Calculated properties

Crystal & Space group & System & Theory & Remark & Result \\
\hline
tetragonal Ga2Se2Te & I4_1md, tetragonal & uniaxial strain ε = +1% along [001] & AM05 & - & strain energy per atom 0.234 meV per atom; uniaxial stress σ (positive in tension) 0.356 GPa \\
tetragonal MgScRh & I4mm, tetragonal & - & PET-OMat-S (machine-learned potential) & - & bulk elastic modulus 73 GPa \\
K2GaScO4 & P2/m & - & MACE-MPA-0 (machine-learned potential) & - & bulk elastic modulus 100 GPa \\
tetragonal Na2SrSiO4 & I-42m, tetragonal & - & GGA-PBEsol & - & Debye temperature from elastic constants 366.6 K \\
triclinic InPO2S2 & P1, triclinic & using the GaPO2S2 cell parameters & HSE06+BSE & - & binding energy of the lowest Q = 0 exciton 0.861 eV; optical gap (lowest bright exciton) 3.255 eV; refractive index n at 589 nm with electron-hole interaction 2.190 \\
orthorhombic TiCrRu5Ir & Amm2, orthorhombic & under 8 GPa & PET-OMat-S (machine-learned potential) & - & atomic volume 13 Å³/atom \\
tetragonal Ag2CuAl & P4mm, tetragonal & - & PET-MAD-S 1.6 (machine-learned potential) & doubtful: it relaxed to a cell whose proportions differ from the given one's by over 8% & enthalpy of formation 0.0 eV atom⁻¹ \\
tetragonal PdPt7Si4 & I-42m, tetragonal & - & PBEsol+DMFT & - & largest local d moment surviving at long times in the paramagnet 0.006 μ_B; largest instantaneous d-electron local moment 0.746 μ_B; quasi-particle mass in units of the bare band mass 1.003 \\